DFT-PBE gives B1 AlSb (remark: doubtful) a density of states N(E) averaged over approximately EF ± 0.4 eV of 0.496 states/eV per atom.